First-principles data

Task: estimate the RPBE//rev-vdW-DF2 result for the step with initial state cyclo[C(CH₃)(O)CHCHCHCHCH]* and final state CH₃C(O)CHCHCHCHCH* on Mo (110).
Answer: transition-state energy relative to the adsorbed reactant 0.54 eV

Q: What does PBEsol give for the close-packed B-type step (triangular microfacet) on the (111) surface of CoSi₂ (fluorite phase, stoichiometric monolayer step from vicinal (331), unreconstructed 7.6 Å terraces topped by an intact Si-Co-Si triple layer, PBEsol-preferred edge termination at the middle of the chemical potential range, its most undercoordinated atom Co with 6 neighbors) (remark: the same calculation in r2SCAN+rVV10 missed its lab check)?
A: The step energy per repeat unit along the edge is 634 meV and the ledge energy per unit length is 168.7 meV/Å.